DFT results

Formula; System; Theory; Remark; Areal density of contacts from the film's Zr to the electrode's Ti [per nm²]; Shortest length of contacts from the film's Zr to the electrode's Ti [Å]; Mean length of contacts from the film's Zr to the electrode's Ti [Å]
orthorhombic (Pca2_1) Hf₀.₅Zr₀.₅O₂(001) ferroelectric capacitor with Ti-terminated TiN(111) electrodes at zero bias; 8 cation planes thick, ordered alloy, rock-salt TiN strained to fit the film, abrupt single-domain model, polarization counted from cubic fluorite, with 1 O added for each outermost cation at its top interface, polarized away from the top interface, at the interface that the polarization points away from; r2SCAN+rVV10; "not checked against measurements; the film became distorted at an interface"; 13.9; 3.11; 3.55